{"formula": "elemental silicon-I", "case": "pair made of substitutional Al and substitutional N, total magnetic moment 0 μB for q = 0 and 1 μB for q = -1", "xc": "HISS", "remark": "such values missed their lab check", "vertical photoionization energy (electron release from charge -1) [eV]": 1.02, "vertical emission energy if radiative (hole capture at charge -1) [eV]": 0.40}
{"formula": "monoclinic zirconium(IV) oxide", "sg": "#14", "case": "Zr-site Fe, total magnetic moment 5 μB for q = +1 and 4 μB for q = 0", "xc": "HISS", "remark": "the spin is unsure; a lower electronic state was found; the host also self-traps holes; such values missed their lab check", "vertical photoionization energy (hole release from charge +1) [eV]": 2.79}
{"formula": "monoclinic HfO2", "sg": "P21/c", "case": "Ti on Hf's site next to a vacancy of O, on the O site with 4 Hf neighbours at a mean 2.20 Å, net spin 1 μB at charge -1 and 2 μB at charge -2", "xc": "HSE06", "remark": "such energies were too low in their lab check", "vertical photoionization energy (electron release from charge -2) [eV]": 1.35}
{"formula": "hafnium zirconate", "sg": "#7", "case": "pair made of Hf-site W and H in an interstitial position, total magnetization (μB): 2 for q = +1, 1 for q = 0, metastable minimum for q = 0", "xc": "HSE06", "remark": "such energies were too low in their lab check", "vertical photoionization energy (electron release from charge 0) [eV]": 1.83}
{"formula": "alpha-Al2O3", "sg": "R-3c", "case": "As on Al's site, net spin 1 μB at charge -3 and 0 μB at charge -4, in a metastable form at charge -4", "xc": "HSE06", "remark": "one charge is never the lowest (negative U); an unsure charge correction; such energies were too low in their lab check", "vertical photoionization energy (electron release from charge -4) [eV]": 2.49, "vertical emission energy if radiative (hole capture at charge -4) [eV]": 5.62}
{"formula": "alpha-quartz SiO2", "sg": "P3221", "case": "Mg on Si's site next to P on Si's site, net spin 1 μB at charge -2 and 0 μB at charge -3", "xc": "r2SCAN", "remark": "one charge is never the lowest (negative U); the pair isn't bound at some charges; an unsure charge correction; such energies were too low in their lab check", "vertical photoionization energy (electron release from charge -3) [eV]": 3.50, "vertical emission energy if radiative (hole capture at charge -3) [eV]": 3.11}
{"formula": "anatase (titanium(IV) oxide)", "case": "O-site N, total magnetization (μB): 1 for q = +2, 0 for q = +1, metastable minimum for q = +1", "xc": "DD-r2SCAN", "remark": "one charge is never the lowest (negative U); it has rearranged away from the named sites; a lower electronic state was found; such values missed their lab check", "vertical photoionization energy (electron release from charge +1) [eV]": 2.32}
{"formula": "4H-carborundum", "case": "pair made of C-site P and H in an interstitial position, quasi-cubic (k) C site, total magnetic moment 0 μB for q = +2 and 1 μB for q = +1, metastable configuration for q = +1", "xc": "HSE06", "remark": "one charge is never the lowest (negative U); it has rearranged away from the named sites; the pair isn't bound at some charges; such energies were too low in their lab check", "vertical photoionization energy (electron release from charge +1) [eV]": 0.89, "vertical emission energy if radiative (hole capture at charge +1) [eV]": 2.25}